DFT results

The N PKA in BN (hexagonal BN structure, atom with 3 B neighbours, 192 atoms at 0 K, lattice from r2SCAN+rVV10, recoil direction [0.16 -1 0.84 0.47] (60° from a bond), passing 1.0 Å from the N atom 4.2 Å along the path, one run with a 24.8 eV recoil) was studied in RPBE on r2SCAN geometries (remark: not checked against measurements), where its max. PE over trajectory frames (perfect lattice taken as zero) equals 18.47 eV.
Within RPBE on r2SCAN geometries, a recoiling Ga atom in GaSb [F-43m] (bonded to 4 Sb, 144-atom cell at 0 K, kicked along [-1 0.15 0.55], 46° from pointing at a bonded neighbour, on a line that passes 1.2 Å from the Sb atom 4.9 Å ahead, one trajectory after a recoil of 24.8 eV) (remark: not checked against measurements) is found to have a max. PE over trajectory frames (perfect lattice taken as zero) of 17.42 eV.